DFT results

At the r2SCAN+rVV10 level, KLiAgBr$_3$ in P2$_1$/m, monoclinic shows an electron mass (along b) of 0.38 m_e, an electron mass (at 3° from the normal to the bc plane) of 0.48 m_e and an electron mass (at 3° from c) of 0.50 m_e. At the r²SCAN level, CeHO in R$\bar{3}$m, rhombohedral shows a field gradient Vzz (O) of -0.166 ×10²¹ V/m², a field gradient's asymmetry (O) of 0.31, a quadrupole coupling size (O) of 0.103 MHz, a highest NQR line (O) of 0.030 MHz, a field gradient Vzz (H) of 0.07 ×10²¹ V/m² and a field gradient's asymmetry (H) of 0.67.